{"formula": "Ga₄BAs₃Sb₂", "sg": "No. 160", "case": "(11-20) facet, 6.0 Å thin film", "xc": "vdW-DF3-opt2", "ionization energy [eV]": 5.10}
{"formula": "La₂Pt₄ZnGa₃", "sg": "No. 115", "case": "neutral vacancy on the gallium sublattice (VGa) (5-fold site), supercell size: 30 atoms", "xc": "r²SCAN", "near-Fermi-level density of states (DOS, window half-width ≈ 0.4 eV) [states/eV per atom]": 0.600}
{"formula": "La₂Ag₂SiSn", "sg": "No. 156", "case": "neutral silver antisite on the silicon site (AgSi), vs. pure elements, 24 atoms/cell", "xc": "LDA", "remark": "doubtful: it includes the strain energy of another functional's geometry", "E_f [eV]": 0.98}
{"formula": "Ru₂CuO₆", "sg": "No. 136", "case": "(1 0 0) facet, 6.7 Å thin film", "xc": "r²SCAN", "surface formation energy [J/m2]": 1.30}
{"formula": "Ga₇AlAsSb₇", "sg": "No. 160", "case": "neutral antimony antisite on the gallium site (SbGa) (site 6 of 7), supercell size: 48 atoms", "xc": "M11", "remark": "doubtful", "total magnetic moment per cell [μB]": 0.500, "largest on-site spin moment [μB]": 0.080}
{"formula": "ordered InP₀.₅Sb₀.₅", "sg": "No. 156", "case": "neutral vacancy on the phosphorus sublattice (VP) (site 1 of 3), vs. pure elements, 36 atoms/cell", "xc": "r²SCAN", "remark": "doubtful: it includes the strain energy of another functional's geometry", "E_f [eV]": 2.23}
{"formula": "CsMo₃S₃", "sg": "No. 176", "case": "(0001) facet, 6.6 Å thin film", "xc": "r2SCAN+rVV10", "work function [eV]": 3.99}
{"formula": "Ta2CrRu", "sg": "Fm-3m", "xc": "MS-PBEl", "near-Fermi-level density of states (DOS, window half-width ≈ 0.4 eV) [states/eV per atom]": 0.338}